DFT results

interstitial sulfur just below the ruthenium (10-11) surface, 1.5 sulfur atoms per nm², in the most stable of the sites lying 2.15 to 4.3 Å under the surface | r2SCAN+rVV10 on rescaled rev-vdW-DF2 geometries (remark: the same calculation in rev-vdW-DF2 missed its lab check on pure metals; a host atom moved far off its site) | reaction energy for H2S(g) → S(absorbed) + H2(g) (negative if exothermic) 2.59 eV | E_rel with respect to S_ads 5.84 eV